Computed values

[rev-vdW-DF2] Hf_Ru in Ru(0001) (site depth 4.2 Å): height of Hf relative to the top atomic plane of the clean surface = -4.18 angstrom, off-center displacement of Hf = 0.01 angstrom, shortest Hf–Ru distance = 2.72 angstrom, atoms-in-molecules (AIM) charge of hafnium = 1.40 e, maximum displacement of the host atoms = 0.10 angstrom
[rev-vdW-DF2] hexagonal MoSi2(10-11) surface (Si-terminated) containing one Hf-on-Mo point defect at a depth of 1.7 Å: height of Hf relative to the top atomic plane of the clean surface = -1.38 angstrom, off-center displacement of Hf = 0.29 angstrom, shortest Hf–Si distance = 2.64 angstrom, shortest Hf–Mo distance = 3.18 angstrom, atoms-in-molecules (AIM) charge of hafnium = 1.26 e, maximum displacement of the host atoms = 0.26 angstrom